PET-OMat-S (machine-learned potential) predicts that TaSbO5 (No. 107) (at p = 5 GPa) has an atomic volume of 18 A^3/atom. SevenNet-l3i5+D3(BJ) (machine-learned potential) gives Bi2Sb4SeTe8 (No. 8) ((100) in-plane biaxial strain of +4.5%) an energy relative to the unstrained structure of 13.82 meV per atom and an average in-plane stress (σxx + σyy)/2 (tensile > 0) of 1.436 GPa.